DFT results

delta-HfN (compare: structure) was studied in PBEsol against the same structure relaxed again, where its energy in PBEsol above the lower structure in its try's report equals 19 meV per atom.
SiO2 (space group R-3c) (compare: structure) was studied in PBEsol against the same structure relaxed again, where its energy in PBEsol above the lower structure in its try's report equals 39 meV per atom.